First-principles data

r²SCAN gives the (10-10) facet of hexagonal Y3MnGaS7 (P63, hexagonal) (terminated by half a layer of Mn over S) a site-projected magnetic moment of the outermost Mn atoms of 3.94 μB.
RPA+ on r2SCAN's orbitals predicts that diffusion of C-site N via C vacancies in SiC (silicon carbide) (4H, doubly positive, unpaired electrons: 1) (remark: The program warned of lost_moment; this method missed its lab check) has a migration energy within the (0 0 1) plane of 4.35 eV.